Simulation summary

| Formula | Symmetry | System | Theory | Remark | Result |
|---|---|---|---|---|---|
| amorphous In-Ga-Zn oxide (In:Ga:Zn = 2:3:1) | - | 13 O atoms (those within 4 Å of the defect) at interstitial H (charge -1; as H on metal; nearest metals In at 1.8 Å, Ga at 1.8 Å, Zn at 2.8 Å, Ga at 3.0 Å and In at 3.1 Å) | r2SCAN meta-GGA | not checked against measurements; a learned potential made the glass; usually not the lowest form at this charge; without the cell's charged background, about 0.2 eV higher per unit of positive charge | average initial-state O 1s BE shift vs. the same atoms in the defect-free cell -0.22 eV |
| the reactant complex of the gas-phase ligand exchange AlF3 + SiH2I2 → AlF2I + SiH2FI | - | singlet | PW6B95-D3(BJ)//ωB97X-D3(BJ) | not checked against measurements | 298 K enthalpy referenced to the isolated reactants -59.2 kJ/mol |
| bare Cu(110) | - | etch step NF3(g) → F (on 2 Cu) + NF2 (on 2 Cu) (NF3 breaking its N-F bond), 1.08 nm² cell | transition-state theory on rev-vdW-DF2//r²SCAN+rVV10 | not checked against measurements | log10 r (r in s⁻¹ per free site) from the gas phase at 1 Torr, 25 °C 3.7; log10 r (r in s⁻¹ per free site) from the gas phase at 1 Torr, 250 °C 3.2; log10 r (r in s⁻¹ per free site) from the gas phase at 1 Torr, 600 °C 3.1 |
| WYC₂ | Pnma | structure optimized with r2SCAN, axes chosen so that c > a > b | r²SCAN with spin–orbit coupling | - | ⟨vF⟩ 4.27 ×10⁵ m/s |
| antipolar orthorhombic (Pbca) ZrO₂ co-doped with 6.25 cat.% Lu and 6.25 cat.% Nb | - | fully relaxed, single Zr₂₈Lu₂Nb₂O₆₄ SQS | r2SCAN meta-GGA | not checked against measurements | theoretical energy gap (counting any defect levels) 3.6 eV |
| ZrHfO₄ | Pc | defect pair of substitutional Al on the Hf site and an O vacancy (AlHf–VO), ordered phase of the alloy, minimum-energy defect configuration at each q | DD-r²SCAN | not checked against measurements | (-/0) defect level above the top of the valence band 4.75 eV; dε(0/-1)/dP, referenced to the VBM 8 meV/GPa; pressure coefficient of the (0/-1) transition level relative to the conduction band, as depth below the CBM 6 meV/GPa |
| a free-standing (001) film of 6 cation layers cut from polar orthorhombic (Pca21) HfO2 | - | polar axis c, 1×2 cell, with 2 × (OH⁻ added on the positive face and H⁺ added on the negative face), doped with 1 Be for Hf and 1 O vacancy per 52 Å² cell, dopants in the outermost cation layer at the polarization's negative face | PBEsol on r²SCAN+rVV10 geometries | not checked against measurements; includes a lasting rearrangement of the host | solution energy (taking up wurtzite BeO and giving off monoclinic HfO2) 0.009 eV per Be |
| the aqueous cleavage of the Si-Ge bond of Si(GeH3)(OH)2-GeH3 (a cluster model of SiGe) by OH⁻ | - | 3 further explicit waters, etchant at 1 mol/L, associative path | PBE0-D3(BJ)/SMD//B3LYP-D4 | this method missed its lab check; the change with temperature is unreliable; ωB97M-V's barriers for Ge and SiGe are far above those from measured etch rates | log10 of the pseudo-first-order Eyring rate constant per bond in s⁻¹ at 80 °C and 1 mol/L etchant 4.4 |